Computed values

A (100)-oriented film of magnesium zinc oxide (MgZn3O4) (thickness ~11 Å, Cu replacing the outermost Zn atoms) was studied in HSE06 hybrid DFT (remark: doubtful), where its electron affinity equals 4.45 eV.
Within r2SCAN+rVV10, tungsten replacing cadmium in copper cadmium tin telluride (Cu2CdSnTe4) (I-42m) (on 1 of 4 sublattice sites) is found to have a substitution energy of 3.50 eV.
tin zirconium bromide (SnZrBr6) (C2/m) was studied in HSE06+D3, where its calculated smallest direct gap equals 2.696 eV.
The (11-20) surface plane of rubidium sodium manganese hydride (Rb2NaMnH6) (P-3m1) (11.9 Å thick film) was studied in r2SCAN meta-GGA (remark: doubtful: two programs disagree under PBEsol), where its largest spin moment on one atom equals 1.717 μB.
Within r2SCAN meta-GGA, Ir3Rh2 intermetallic (I4/mmm) is found to have a density of states within about 0.4 eV of the Fermi level of 1.069 states/eV per atom.
Within r2SCAN+D3(BJ), an atomically thin sheet of ScSeCl (Pmmn) (2 ML) is found to have a hole mass (harmonic mean over directions) of 0.367 m_e.
Within r2SCAN meta-GGA, LaAuAl intermetallic (Imm2) is found to have a density of states within about 0.4 eV of the Fermi level of 0.558 states/eV per atom.
Within HSE12s, the (10-10) surface plane of CePd2In intermetallic (P63/mmc) (8.0 Å thick film) is found to have a net moment of 0.28 μB per atom.
Within r2SCAN+D3(BJ), SiSbSe3 (R-3) is found to have an elastic constant C33 of 29.02 GPa, an elastic constant C44 of 8.67 GPa and a Poisson's ratio (Hill average) of 0.279.
The (10-11) surface plane of HfCu2 intermetallic (P6/mmm) (20.1 Å thick film) was studied in HSE06 hybrid DFT, where its density of states within about 0.2 eV of the Fermi level equals 0.445 states/eV per atom.
Within r2SCAN+D3(BJ), an atomically thin sheet of zirconium titanium iodide (ZrTiI4) (Cm) (2 ML) is found to have a mean distance to the nearest neighbour of 2.857 Å, a height between the outermost atoms of 11.63 Å and a mean spacing of the layers of 7.388 Å.
Within MACE-MPA-0 (machine-learned potential), Y2Cu2O5 (C2/m) is found to have a lowest optical phonon at the zone centre (negative if imaginary) of 82.32 cm⁻¹.
Within HSE06+D3(BJ), copper replacing tin in tin zirconium niobium sulfide (SnZrNb2S8) (P3m1) (on 1 of 4 sublattice sites) (remark: doubtful: it includes the strain energy of another functional's geometry) is found to have a substitution energy of 2.92 eV.
calcium silver germanide (CaAg2Ge2) (I4/mmm) was studied in AM05, where its density of states within about 0.4 eV of the Fermi level equals 0.319 states/eV per atom.
Within HSE06 hybrid DFT, silicon replacing arsenic (site 1 of 2) in Al3In2PAs4 (I-4m2) (on 1 of 12 sublattice sites) is found to have a calculated widest gap near the Fermi level of 1.506 eV and a calculated gap between filled and empty levels of 0.000 eV.
Within rVV10, TiW2NbSe8 (P-6m2) is found to have an energy of formation of -0.66 eV per atom.
An atomically thin sheet of SnSe (stannous selenide) (P21/m) (1L nanosheet) was studied in HSE06 hybrid DFT (remark: doubtful: the cells may differ in a second way, such as a distortion that only some of them made, so their differences needn't come from the stated change), where its mean electron mass equals 0.12 electron masses.
A neutral palladium vacancy defect (4-fold site) in palladium sulfide (Pd5S2) (P-1) (supercell of 28 atoms, under sulfur-rich conditions) was studied in HSE06 hybrid DFT (remark: doubtful: it includes the strain energy of another functional's geometry), where its defect formation energy equals 0.17 eV.
Within r2SCAN meta-GGA, hafnium tantalum aluminum carbide (HfTa2AlC4) (P1) is found to have a volume of 11.1 Å³ per atom.
Within rev-vdW-DF2, palladium replacing indium (site 2 of 2) in γ-indium(II) selenide (R3m) (on 1 of 14 sublattice sites) is found to have a net spin moment of the cell of 0.972 μB and a largest spin moment on one atom of 0.313 μB.
Within MACE-MPA-0 (machine-learned potential), the (101) surface plane of SrNi4Ga2 intermetallic (I4/mcm) (13.1 Å thick film) is found to have a surface energy of 1.21 J/m².
Within DFT-LDA, selenium replacing tellurium (site 3 of 3) in Y8Sb3Te4 (C2/m) (on 1 of 8 sublattice sites) (remark: doubtful: it includes the strain energy of another functional's geometry) is found to have a substitution energy of -0.93 eV.
A neutral Zr interstitial in Zr3N2 (R-3c) (30-atom cell, Zr-rich) was studied in r2SCAN meta-GGA, where its defect formation energy equals 7.22 eV.
A neutral ruthenium vacancy defect in vanadium ruthenium silicide (V5RuSi2) (P-4m2) (32-atom simulation cell) was studied in HSE06 hybrid DFT, where its density of states within about 0.4 eV of the Fermi level equals 0.463 states/eV per atom.
Within MACE-MPA-0 (machine-learned potential), LaYAu4 intermetallic (P4/mmm) is found to have an energy of formation of -0.81 eV per atom.
Ag2CuGa2 (I4mm) was studied in r2SCAN meta-GGA, where its volume equals 15.8 Å³ per atom.
Within r2SCAN meta-GGA, a neutral tantalum vacancy defect in titanium tantalum tungsten nitride (Ti2TaW2N5) (P3m1) (40-atom simulation cell) is found to have a density of states within about 0.4 eV of the Fermi level of 0.405 states/eV per atom.
Within r2SCAN meta-GGA, a (010)-oriented film of magnesium palladium fluoride (MgPdF4) (t_film ≈ 13 Å, surface ∥ parent {110}_tet) is found to have a density of states within about 0.2 eV of the Fermi level of 0.442 states/eV per atom.
In4Sb2Te9 (C2/m) was studied in rev-vdW-DF2, where its volume equals 32.0 Å³ per atom.
Within evGW@r2SCAN, BiSbP2S2 (P1) is found to have a calculated band gap of 1.59 eV.
palladium indium antimonide (Pd6InSb) (P4/mmm) was studied in GGA-PBEsol, where its density of states within about 0.4 eV of the Fermi level equals 0.438 states/eV per atom.
Ag2GaBO4 (I-4) was studied in GGA-PBEsol, where its mean electron mass equals 0.27 electron masses.